Calculations on SiO2 (Ama2, No. 40) with r²SCAN yield a formation energy of -3.01 eV/atom. As measured, SiO2 (α quartz, P3121) has a formation enthalpy of -910 kJ/mol (298 K).

With r²SCAN+rVV10, we obtain for Cs2PbI3Cl (Immm, No. 71) a formation energy of -1.49 eV/atom.

Calculations on YAgPuS4 (Imma, No. 74) with r²SCAN+rVV10 yield a formation energy of -1.63 eV/atom.

With r²SCAN+U, we obtain for MgVSiO5 (Cc) a formation energy of -2.84 eV/atom.

Calculations on BiMnOsO6 (P42nm) with r²SCAN+U yield a formation energy of -1.41 eV/atom.

Calculations on LaCo2Zn2 (C2/m, No. 12) with r²SCAN yield a formation energy of -0.08 eV/atom.

With r²SCAN, we obtain for NdMgSn (I4/mmm, No. 139) a formation energy of -0.70 eV/atom.

Calculations on Hf4Co4Ge7 (I4/mmm) with r²SCAN yield a formation energy of -0.49 eV/atom.

With r²SCAN+rVV10, we obtain for SrIn2P2 (P2_1/m, No. 11) a formation energy of -0.73 eV/atom.

Calculations on Ni5Ag3 (Cmmm, No. 65) with r²SCAN yield a formation energy of 0.32 eV/atom.

With r²SCAN, we obtain for Mn2Pt5Si (Pbam, No. 55) a formation energy of -0.67 eV/atom.

With r²SCAN, we obtain for SrHgRuO5 (P6_3/m, No. 176) a formation energy of -1.49 eV/atom.

Calculations on SrLaInO4 (Pca2_1, No. 29) with r²SCAN yield a formation energy of -2.83 eV/atom.

Calculations on In2Bi (Immm, No. 71) with r²SCAN+rVV10 yield a formation energy of 0.02 eV/atom.

Calculations on Mn2RhPt (I4/mmm) with r²SCAN yield a formation energy of -0.60 eV/atom.

Calculations on CaAu2InAl (P4/nmm, No. 129) with r²SCAN yield a formation energy of -0.65 eV/atom.

With r²SCAN, we obtain for La2PtCu3Sn4 (P-4m2, No. 115) a formation energy of -0.60 eV/atom.

With r²SCAN, we obtain for Ca7Ge6 (Pnma, No. 62) a formation energy of -0.73 eV/atom.

Calculations on Mo4GaSiC2 (P-6m2) with r²SCAN yield a formation energy of -0.12 eV/atom.

Calculations on KGaO2 (Pbca, No. 61) with r²SCAN yield a formation energy of -2.05 eV/atom.

With r²SCAN+rVV10, we obtain for C6H8Na2O11S2 (P-1, No. 2) a formation energy of -1.02 eV/atom.

Calculations on Ni6GeSe2 (I4mm, No. 107) with r²SCAN yield a formation energy of -0.24 eV/atom.

Calculations on Rb2KScI6 (Fm-3m, No. 225) with r²SCAN+rVV10 yield a formation energy of -1.54 eV/atom.

Calculations on Ta3IrN (Cmcm, No. 63) with r²SCAN yield a formation energy of -0.83 eV/atom.

With r²SCAN, we obtain for CuP4O11 (P-1, No. 2) a formation energy of -2.04 eV/atom.

Calculations on La2Pd4In5 (Fmmm, No. 69) with r²SCAN yield a formation energy of -0.68 eV/atom.

Calculations on La3In2Ga (P-3m1, No. 164) with r²SCAN yield a formation energy of -0.62 eV/atom.

With r²SCAN+rVV10, we obtain for TlZnSbCl6 (P312, No. 149) a formation energy of -1.18 eV/atom.

Calculations on Cu5Co19O32 (Cm) with r²SCAN+U yield a formation energy of -1.18 eV/atom.

Calculations on Ca2Zn3Al (Cm, No. 8) with r²SCAN yield a formation energy of -0.33 eV/atom.

Calculations on Ba4PdAu (C2/c, No. 15) with r²SCAN+rVV10 yield a formation energy of -0.45 eV/atom.

With r²SCAN+rVV10, we obtain for Tl2Hg3S4 (C2/c) a formation energy of -0.31 eV/atom.